Computed values

Within PBEsol, the band of the umbrella of CH3 bonded to O (2 modes per cell) at the reacting site after the step N-H* + SiPh(OMe)3 → N-SiPh(OMe)2* + MeOH on β-Si3N4(0001) with 6.0 NH2 and 6.0 NH per nm² (1.5 nm² cell) (remark: not checked against measurements; the product may have lower forms) is found to have an IR intensity per cell with the field normal to the surface of 4.0 km/mol.

Within CCSD(T)//ωB97X-D3(BJ), the gas-phase dissociative ionization e⁻ + Sn(allyl)Me3 → SnMe3⁺ + allyl + 2 e⁻ (remark: not checked against measurements) is found to have a thermochemical threshold E$_{th}$(0 K) of 8.79 eV.

An O atom (bonded to 1 Ga and 2 Zn; 3.19 Å from the defect) at interstitial H (charge +1; as a hydroxyl; nearest metals Ga at 2.2 Å, Ga at 2.4 Å, Zn at 2.5 Å, Zn at 2.7 Å and Zn at 2.9 Å) in non-crystalline Ga-Zn oxide of metal composition Ga:Zn = 1:2 was studied in r2SCAN (remark: not checked against measurements; a learned potential made the glass; without the cell's charged background, about 0.2 eV higher per unit of positive charge; with the core hole its sign may differ), where its initial-state O 1s binding energy relative to the average for oxygen in the defect-free film equals 0.27 eV and its initial-state contribution to the O 1s binding energy shift, referenced to the same atom with no defect present equals 0.07 eV.

CH$_{2}$CHCC adsorbed on the Si/Ti termination of Ti$_{5}$Si$_{3}$(0001) was studied in optB88-vdW//rev-vdW-DF2 (remark: the same calculation in rev-vdW-DF2 missed its lab check; the program warned about an electronic state), where its reaction energy of formation from gaseous CH$_{4}$ and gaseous H$_{2}$ equals 3.15 eV.

Within PBEsol on HSE06 geometries, the complex formed by a Si-on-Hf antisite and H at an interstitial site (Si$_\text{Hf}$–H$_\text{i}$) in zircon-type HfSiO$_{4}$ (charge +2, spin 1/2, about C1 symmetry, nucleus: Si with 5 O at 1.68 to 1.92 Å and 1 Si at 2.51 Å, part of the defect, 3.18 Å from the atom with the most spin) (remark: the isotropic part lacks core polarization) is found to have an isotropic ²⁹Si hyperfine parameter A$_{iso}$ of 1.38 MHz and an anisotropic ²⁹Si hyperfine constant b (A∥ = a + 2b) of -0.25 MHz.

Y on Zr's site next to a vacancy of O in HfZrO4 (space group Pc) (on the O site with 1 Hf + 2 Zr neighbours at a mean 2.11 Å, net spin 1 μB at charge +2 and 0 μB at charge +1) was studied in HSE06 (remark: the host itself traps this carrier about as well), where its (2+/+) level relative to the valence band maximum equals 0.44 eV and its (2+/+) level's depth below the conduction band minimum equals 5.18 eV.

Within r²SCAN on HSE06 geometries, the complex formed by Cl on the O site and Ta on the Zr site (ClO–TaZr) in monoclinic ZrO$_{2}$ (charge +1, spin 1/2, on the O site with 3 Zr at a mean 2.09 Å, about C1 symmetry, nucleus: Zr with 7 O at 2.04 to 2.32 Å, 4.0 Å from the atom with the most spin) is found to have a local spin population from Voronoi analysis of 0.025 electrons.

The Zr vacancy (VZr) in zircon-type ZrSiO$_{4}$ (net spin 1 μB at charge -3 and 0 μB at charge -4) was studied in HSE06 (remark: one charge is never the lowest (negative U); such energies were too low in their lab check), where its E$_{em}$ for electron capture at q = -3 (vertical, if radiative) equals 3.08 eV, its vertical absorption energy for exciting an electron from the defect at charge -4 to the conduction band equals 5.60 eV, its vertical emission energy for radiative hole capture at charge state -4 equals 0.86 eV and its optical ionization energy (vertical) for hole detrapping from charge -3 equals 3.38 eV.

Within r²SCAN on r²SCAN+rVV10 geometries, a surface Hf atom (bonded to 4 O and 2 F, and to O of the adsorbate; 0.9 Å below the adsorbate-free surface's top heavy atom) beside intact adsorbed hexafluoroacetylacetone (enol) on F-terminated monoclinic HfO$_{2}$(001) (7.6 bridging F/nm²) (coverage 0.95 per nm²) (remark: one of several forms of this termination; the surface is metastable, as it has a lower form; at best metastable, as a reacted form is lower) is found to have a Bader effective charge of hafnium in the ground state of 2.68 e and a Bader charge on Hf in the core-hole state, including the charge of the hole of 2.84 e.

Within DD-RSH-CAM, Cr on the Pb site (CrPb) in rhombohedral Pb$_{2}$ZrTiO$_{6}$ (space group R3m, #160) (on the 3a site with 9 O neighbours at a mean 2.77 Å) (remark: this charge state isn't settled) is found to have a nearest-neighbour distance d$_{NN}$ of Cr (neighbour: O), charge -1 of 2.00 Å, a displacement of Cr from the lattice site in charge state -1 of 1.28 Å, a nearest-neighbour distance d$_{NN}$ of Cr (neighbour: O), charge -2 of 2.08 Å, a displacement of Cr from the lattice site in charge state -2 of 0.67 Å, a nearest-neighbour distance d$_{NN}$ of Cr (neighbour: O), charge -4 of 1.99 Å and a displacement of Cr from the lattice site in charge state -4 of 1.91 Å.

Within r²SCAN ΔSCF on r²SCAN+rVV10 geometries, an N atom (in C4H13N2OSn; bonded to 2 C and Sn, and to In of the surface) of the adsorbed product of the step O-Sn(NMe2)3* + H2O → O-Sn(NMe2)2(OH)* + HNMe2 (earlier: Sn(NMe2)4 binds at O-H and loses NMe2 as HNMe2) on hydroxylated cubic bixbyite In$_{2}$O$_{3}$(111) (3.4 bridging OH/nm²) (coverage 0.56 per nm²) (remark: not checked against measurements; the product may have lower forms) is found to have a ΔE$_{B}$(N 1s) vs. gas-phase Sn[N(CH3)2]4 (N bonded to 2 C and Sn) of -0.80 eV, a N 1s core-level shift in the initial-state approximation, referenced to N bonded to 2 C and Sn in gaseous tetrakis(dimethylamino)tin of 0.42 eV and a ΔBE_FS(N 1s) vs. N bonded to 2 C and Sn in gas-phase Sn(N(CH3)2)4 of -1.22 eV.

Within HISS, an O vacancy near the interface of SiO2 on the polar faces of 4H-SiC (model 3) (3.8 Å into the amorphous SiO2 from interface 1, the Si face, (0001), of 4H-SiC against SiO2, at a site bonded to 2 Si) (remark: one site in one model; a metastable level in HSE06; includes a wider rearrangement of the stack; the carrier is trapped on other atoms nearby; its rebonding leaves an atom further out short of a bond; not converged with the cell's size; the same calculation in HSE06 missed its lab check) is found to have a defect level (+2/+1) above E$_{V}$ of 4H-SiC of 1.98 eV.